* first transition state in the aqueous cleavage of the Ga-O bond of Ga(OH)2(H2O)-OGa(OH)2(H2O) (a cluster model of Ga2O3) by HO2⁻ (keeping its O-O bond), 3 further explicit waters, etchant at 1 mol/L, a path on which the metal first binds the new group; at this point: Ga-O forms: B3LYP-D4/C-PCM Ga-O bond distance (bond to the leaving group) 1.821 Å, imaginary frequency magnitude 31 cm^-1, interatomic distance r(Ga-O) for the developing bond 3.179 Å, angle between the forming bond and the leaving-group bond 90 degrees
* third intermediate in the aqueous cleavage of the Ga-O bond of Ga(OH)2(H2O)-OSi(OH)3 (a cluster model of a silicate of Ga) by HF2⁻, 3 further explicit waters, etchant at 1 mol/L, a path on which the metal first binds the new group; at this point: with the bond whole and a new group other than water on the metal: B3LYP-D4/C-PCM Ga-O bond distance (bond to the leaving group) 2.175 Å
* the first intermediate in the aqueous cleavage of the Ga-O bond of Ga(OH)2(H2O)-OSi(OH)3 (a cluster model of a silicate of Ga) by F⁻, 3 further explicit waters, etchant at 1 mol/L, a path on which the metal first binds the new group; at this point: with the bond whole and a new group other than water on the metal: B3LYP-D4/C-PCM Ga-O bond distance (bond to the leaving group) 1.836 Å, d(Ga–F) of the new bond 1.832 Å, angle θ between the newly formed bond and the bond to the leaving group (LG) 107 degrees
* TS1 for Ga–O bond cleavage in GaF2(H2O)-OGa(OH)2(H2O) (Ga2O3 cluster model) by aqueous HF2⁻, 3 further explicit waters, etchant at 1 mol/L, a path on which the metal first binds the new group; at this point: Ga-F forms and H transfer: B3LYP-D4/C-PCM Ga-O bond distance (bond to the leaving group) 1.894 Å, imaginary frequency magnitude 92 cm^-1, interatomic distance r(Ga-F) for the developing bond 2.629 Å, angle between the forming bond and the leaving-group bond 78 degrees